formula & symmetry & system & theory & remark & result \\
\hline
hydroxylated α-cristobalite SiO$_2$(101) with 4.9 single silanols per nm² & - & etch step (*O)SiF3 + H2O(g) → *OH + SiF3(OH)(g) (H2O breaking the last Si-O back bond; once the site has reacted with 2 HF), A = 1.63 nm² per surface cell & r²SCAN+rVV10 & - & zero-point correction to the activation barrier from the adsorbed state -0.13 eV; zero-point correction to the apparent activation barrier, measured from the separated reactants 0.00 eV; ZPE correction to E$_{ads}$ before reaction 0.12 eV; ZPE correction to the reaction energy (separated reactants → separated products) 0.05 eV \\
InGaZnO$_4$ (amorphous, low density, 4.75 g/cm³) & - & O atom (bonded to 2 Ga; to 3 Ga without the defect; 2.38 Å from the defect) at an O vacancy (charge 0; the missing O was bonded to 1 In and 2 Ga; nearest metals In at 1.6 Å, Ga at 1.6 Å, Ga at 2.5 Å, Ga at 3.3 Å and Ga at 3.6 Å) & DFT-r2SCAN & not checked against measurements; a learned potential made the glass; includes a lasting rearrangement of the glass; with the core hole its sign may differ & O 1s binding energy shift in the initial-state approximation, relative to the O mean in the pristine film -0.13 eV; initial-state O 1s core-level shift (CLS) from the same atom's binding energy in the pristine structure -0.69 eV \\
Ru (0001), bare & - & RuO4 adsorbed on a full inhibitor layer of (dimethylamino)trimethylsilane (bound by SiMe3(NMe2) → SiC5H14N* + ½ H2; 1.9 per nm²), less one molecule per cell,, surface cell area 1.57 nm², p = 10 Pa & transition-state theory on optB88-vdW//r²SCAN+rVV10 & not checked against measurements; with estimated vibrations & lg θ$_{eq}$ for molecular adsorption at 250 °C, with no reactions considered 0.0 \\
amorphous Al$_2$O$_3$ surface with OH at an areal density of 7.2 nm⁻² & - & C atom (in C3H9Si; bonded to 3 H and Si; one of 3 alike) of the adsorbed product of the step O-H* + SiMe3(NMe2) → O-SiMe3* + HNMe2, at a coverage of 0.90/nm² & PBEsol ΔSCF on r²SCAN+rVV10 geometries & its lab check passed, but had no case like this; one small patch, and a learned potential made the glass; the surface is metastable, as it has a lower form; the product may have lower forms & C 1s core-electron binding energy (CEBE) from the adsorbate-free substrate's vacuum level on a scale anchored to one measured line 288.64 eV \\
baddeleyite-type HfO$_{2}$ & - & Tc at the Hf position, total magnetic moment 2 μB for q = +1 and 3 μB for q = 0 & DFT-HSE06 & such barriers missed their lab check, and real ones can be far lower & ΔE$_b$ for e⁻ capture (Marcus), initial charge state +1 0.94 eV \\
MoO$_2$Cl on Mo(111) & - & - & rev-vdW-DF2 & - & shortest Mo_ads–Mo_surf distance 2.49 angstrom; shortest Cl-Mo distance (adsorbate Cl, surface Mo) 2.39 angstrom; shortest O-Mo distance (adsorbate O, surface Mo) 2.02 angstrom; Mo–Cl bond distance in the adsorbate 2.59 angstrom; Mo–O bond distance in the adsorbate 2.00 angstrom \\
copper & #225 & dissolved Na & DFT-r2SCAN & this method missed its lab check on differences between solutes & equilibrium vacancy-mechanism diffusion activation energy Q, measured from its lowest-energy site 1.61 eV \\
interstitial hydrogen in amorphous gallium zinc oxide (Ga:Zn = 2:1) & - & -1 charge state, H–Ga bond length 1.57 Å, shortest H···O distance 2.73 Å & DFT-r2SCAN & a learned potential made the glass; this method's wavenumbers just missed their lab check & maximum harmonic vibrational wavenumber of H 1846 cm-1; Bader charge on H -0.42 e \\
single W adatom on Ta(110) with 0.25 ML In substituted into the top layer & - & - & r²SCAN+rVV10 & probably depends on the cell's size; the added element's arrangement is assumed & adatom–Ta bond length (shortest) at the lowest-barrier diffusion transition state 2.36 angstrom; adatom height at the transition state of the easiest hop, relative to the clean surface's outermost atom 1.29 angstrom; net Bader charge at the saddle point of the lowest-energy hopping path -0.43 e; adatom local spin magnetic moment, magnitude, by Hirshfeld analysis at the saddle of the minimum-barrier hop 0.00 μB \\